Calculated properties

Within rev-vdW-DF2, the reaction NH3* + I* → NH2* + HI* on Si-terminated ZrSi2(021) (axes c < a < b) (remark: this method missed its lab check) is found to have an activation energy Ea (reference: reactants adsorbed separately) of 1.41 eV.
A F interstitial adjacent to a Cl dopant on an O site (F_i–Cl_O) in baddeleyite (ZrO2) (0 charge state, on the oxygen site with 3 zirconium neighbors between 2.05 and 2.16 Å) was studied in DFT (r2SCAN), where its Bader atomic charge at a single O site (distance to defect centre: 3.8 Å) equals -1.35 e, its Bader atomic charge at a single O site (distance to defect centre: 3.9 Å) equals -1.29 e, its Bader atomic charge at a single Zr site (distance to defect centre: 4.1 Å) equals 2.66 e, its q_Bader(O) averaged over 2 atoms 4.3 Å from the defect center equals -1.35 e and its Bader atomic charge at a single Zr site (distance to defect centre: 4.7 Å) equals 2.67 e.
Within r²SCAN+rVV10//rev-vdW-DF2, N adsorbed atomically on PtSi(011) with Si termination (axes b < a < c) (remark: the same calculation in rev-vdW-DF2 missed its lab check; the surface itself rearranges) is found to have an energy of formation from NH3(g) and H2(g) of 1.56 eV.
Within RPBE on rescaled r²SCAN geometries, a freestanding [100]-oriented nanowire, 0.99 nm in diameter, of NbP in I41md, #109 (16-atom Nb8P8 repeat unit, axial transport at 300 K) (remark: not checked against measurements; another spin state competes) is found to have a G_ball (ΔEF = -0.2 eV) of 3.18 G₀, a G_ball (ΔEF = -0.1 eV) of 3.37 G₀, a G_ball (ΔEF = +0.1 eV) of 3.76 G₀ and a G_ball (ΔEF = +0.2 eV) of 5.25 G₀.
CHCHCHCCHCHO* + O* → CHCHCHCCHCO* + OH* on Ir(111) was studied in RPBE//rev-vdW-DF2, where its activation energy Ea (reference: reactants adsorbed separately) equals 1.83 eV.
Within PBE0-D3(BJ)//ωB97X-D3(BJ), the reaction MoSF3(g) + e⁻ → MoSF2⁺(g) + F⁻(g) + e⁻ (remark: not checked against measurements) is found to have a thermodynamic threshold energy at 0 K of 10.32 eV.
Within DFT (r2SCAN), a Si dangling bond (backed by three Si, a centre of the Pb family) with added OH near the interface of Si4O5N2/Si(001) (0.9 Å from interface 1 on the Si side) (remark: one site in one model; the site was built around H, so may be tight; a lower structure may be missing; not checked against measurements) is found to have a passivation reaction energy (negative if exothermic) exchanging atoms with O2 molecules and H2 molecules (Fermi level at mid-gap of Si) of -3.43 eV and an energy of the passivation reaction consuming H2O and liberating 1/2 H2, for a Fermi level in the middle of the Si gap (negative values exothermic) of -0.95 eV.
Tc on Ga's site in wurtzite GaN in P63mc (in its lowest form at each charge) was studied in DFT (r2SCAN) (remark: not checked against measurements), where its lowest principal elastic dipole moment at charge 0 (positive sign: defect expands the lattice) equals 3.0 eV, its intermediate eigenvalue of the elastic dipole tensor in charge state 0 (positive for lattice expansion) equals 5.7 eV and its largest principal value of the elastic dipole tensor in charge state 0 (positive for lattice expansion) equals 5.7 eV.
Within B3LYP-D4/C-PCM, the first transition state in the aqueous cleavage of the Ge-H bond of Ge(SiH3)F2-H (a cluster model of SiGe) by water (3 further explicit waters, in pure water, associative path; at this point: Ge-O forms and H transfer) is found to have an internuclear distance of the scissile Ge–H bond to the leaving group of 1.551 Å, an imaginary-mode frequency νi (magnitude) of 101 1/cm, a r(Ge–O, forming) of 2.213 Å and an entering group–reaction centre–leaving group angle of 151 °.
Na on In's site in InAl7N8 in Cm (an ordered alloy) was studied in DFT (r2SCAN) (remark: this charge state isn't settled), where its shortest Na–N bond length, q = +4 equals 2.31 Å, its off-center displacement of Na (charge state +4) equals 1.36 Å, its shortest Na–N bond length, q = -1 equals 2.14 Å, its off-center displacement of Na (charge state -1) equals 0.06 Å, its shortest Na–N bond length, q = -2 equals 2.15 Å and its off-center displacement of Na (charge state -2) equals 0.01 Å.
wurtzite-structure Al0.75Sc0.25N with 8.33% of its cation sites occupied by La ((0001) film with εxx = εyy = +1% in the film plane, one Al32Sc12La4N48 SQS supercell, all dipoles reversed together via the layered hexagonal structure) was studied in DFT (PBEsol) (remark: not checked against measurements), where its transition-state energy for polarization switching, relative to the initial polar state equals 237.0 meV per formula unit, its energy of the polarization-reversed state with respect to the starting state, for a fixed dopant arrangement equals 21.5 meV per formula unit and its Psp (half the switching charge along c) equals 102.9 μC/cm².
A N-site vacancy (V_N) in 2H-AlN (charge +2, spin 1/2, about C3v symmetry, nucleus: N with 4 Al at 1.83 to 1.92 Å, 1.83 Å from the atom with the most spin, mean of 6 alike) was studied in hybrid DFT (HSE06), where its ¹⁴N principal hyperfine coupling constant (smallest in magnitude) equals 2.46 MHz, its intermediate-magnitude principal value of the ¹⁴N hyperfine tensor equals 2.48 MHz, its ¹⁴N HFC tensor principal value of greatest magnitude equals 5.46 MHz and its core spin-polarisation contribution to the ¹⁴N Fermi contact term equals -0.84 MHz.